crystal  space group  case  method  result
SrAl2SiO3N2  P212121  -  r2SCAN meta-GGA  frequency ω of the strongest infrared-active mode 788 1/cm; intensity of the strongest infrared line 838 km/mol; total IR intensity 7350 km/mol; highest polar LO phonon frequency 1035 1/cm
ScLiCs2I6  P-3m1, No. 164  electrons  HSE06+SOC  S (300 K, doping 1e+18 cm⁻³) -580 μV/K; S (300 K, doping 1e+19 cm⁻³) -384 μV/K; S (300 K, doping 1e+20 cm⁻³) -204 μV/K; S (300 K, doping 1e+21 cm⁻³) -85 μV/K
Ag2SrF8  I422, No. 97  holes  HSE06+SOC  S (600 K, doping 1e+18 cm⁻³) 778 μV/K; S (600 K, doping 1e+19 cm⁻³) 580 μV/K; S (600 K, doping 1e+20 cm⁻³) 383 μV/K; S (600 K, doping 1e+21 cm⁻³) 199 μV/K
ZrCu2TeS2  C2/m, No. 12  -  HSE06+SOC  300 K thermoelectric power (TEP) without doping 490 μV/K; 600 K thermoelectric power (TEP) without doping 277 μV/K; 900 K thermoelectric power (TEP) without doping 209 μV/K